Simulation summary

DFT (r2SCAN) run on tetragonal BeMgSi2As4 (space group I-42m) finished: effective mass of electrons = 0.18 m_e
DFT (PBEsol) run on PdAl (space group Pm-3m), on the lattice of PdCu finished: resistivity ρ at 300 K = 5.7 μΩ cm
SOGGA11-X run on rhombohedral CdInAsS (space group R3m) finished: mean atomic volume = 27.3 Å³/atom
BEEF-vdW run on SiGe (space group Fmmm), at 2 GPa (remark: doubtful: the gap is so narrow that the bands may be crossed or inverted) finished: calculated bandgap energy = 0.10 eV; vs lab value: Si0.5Ge0.5 (alloy, amorphous): optical gap 1.45 eV (film, hydrogenated a-Si,Ge:H, about 50 at.% Ge, glow discharge, Tauc plot)
MACE-MPA-0 (machine-learned potential) run on orthorhombic Co3Ga2Ge (space group Cmmm), shear strain of +1.2% between the [100] and [001] directions finished: E_strained − E_unstrained = 0.461 meV per atom, σ_shear = 1.037 GPa
r2SCAN+SOC run on Hf6Al3CN2 (space group C2/m) (remark: doubtful) finished: Hf2AlN–Hf2AlC mixing energy (R-3m endmembers as reference) = -22.51 meV per atom
DFT (PBEsol) run on tetragonal Ni5Ag (space group P4/mmm) finished: calculated bandgap energy = 0.00 eV
mBJ run on tetragonal Mg3BN3 (space group P4/mmm) finished: effective mass of electrons = 0.38 m_e
MACE-MPA-0+D3(BJ) (machine-learned potential) run on cubic Cs2LiIrO6 (space group Fm-3m) finished: heat of formation = -1.21 eV atom⁻¹
hybrid DFT (HSE06) run on monoclinic Hg3NI3 (space group Pm) finished: mean atomic volume = 32.0 Å³/atom
DFT (PBEsol) run on LuInGa2N4 (space group I-4) finished: wavenumber of the lowest-lying optical phonon at the Brillouin zone centre (negative if imaginary) = 131.2 cm^-1, mean clamped-ion dielectric constant = 6.821, isotropically averaged refractive index n(λ → ∞) = 2.612, n_e − n_o = -0.043
DFT (r2SCAN) run on monoclinic C2CuN2S2 (space group P2_1/c) (remark: doubtful: it includes the strain energy of another functional's geometry) finished: heat of formation = 0.22 eV atom⁻¹
DFT-LDA run on PtPdAgGa (space group P4mm), on the lattice of PtPdAgAl finished: calculated bandgap energy = 0.00 eV
hybrid DFT (HSE06) run on CdSiN2 (space group I-42d), at 2 GPa finished: calculated min. direct gap = 3.733 eV
PET-OMat-S (machine-learned potential) run on tetragonal SrMgZn (space group P4/nmm) finished: mean atomic volume = 28.7 Å³/atom
r2SCAN+D4 run on monoclinic Ga4AlAs3N2 (space group C2) finished: calculated bandgap energy = 0.86 eV
r2SCAN+rVV10 run on rhombohedral Ge5S4Te (space group R-3m) finished: heat of formation = -0.17 eV atom⁻¹
PBEsol+DMFT run on TaW3Ni2 (space group Fmm2) finished: maximum long-time d-shell magnetic moment in the paramagnetic phase = 0.090 μB, largest unscreened (instantaneous) d-shell local moment = 1.094 μB, quasiparticle mass enhancement 1/Z = 1.090
PET-MAD-S 1.6 (machine-learned potential) run on Cu2HgSiS4 (space group I-42m) finished: Voigt–Reuss–Hill shear modulus = 28.15 GPa, isotropic Young's modulus in the Voigt–Reuss–Hill (VRH) scheme = 75.01 GPa, elastic modulus C11 = 100.6 GPa, elastic modulus C12 = 67.33 GPa, elastic modulus C13 = 61.66 GPa, elastic modulus C33 = 90.49 GPa
PET-OMAD-S (machine-learned potential) run on tetragonal AgMg2GaO4 (space group I-42m), shear strain of +1.12% between the [001] and [100] directions finished: E_strained − E_unstrained = 0.224 meV per atom, σ_shear = 0.514 GPa
DFT (r2SCAN) run on cubic CrC (space group Fm-3m), (110) in-plane biaxial strain of -1.6% (remark: without LO-TO splitting) finished: highest-frequency Γ mode without LO–TO splitting = 491 cm^-1
DFT (r2SCAN) run on rhombohedral Pb4CdSTe4 (space group R-3m), (0001) in-plane biaxial strain of +1.6% finished: E_strained − E_unstrained = 3.372 meV per atom, ⟨σ_∥⟩ (tension positive) = 1.050 GPa
DFT (r2SCAN) run on monoclinic La2HfO5 (space group C2/c) finished: wavenumber of the lowest-lying optical phonon at the Brillouin zone centre (negative if imaginary) = 85.84 cm^-1, mean clamped-ion dielectric constant = 4.311, isotropically averaged refractive index n(λ → ∞) = 2.076
DFT-LDA run on InSbGeTe4 (space group R3m) finished: heat of formation = -0.16 eV atom⁻¹